DFT results

Within r²SCAN+rVV10, the reaction MoCl5 → MoCl4* + Cl* at a full inhibitor layer of trimethylamine (bound by NMe3 → C3H8N* + ½ H2; 3.4 per nm²), less one molecule per cell, on bare W(110) (1.48 nm² cell) (remark: not checked against measurements; an unconfirmed saddle) is found to have a transition-state energy (relative to the separated reactants) of -4.66 eV, an activation barrier (from the adsorbed state) of 0.04 eV and a shift of the transition-state energy by the inhibitor (inhibited less uninhibited surface, each at its best site) of 2.10 eV.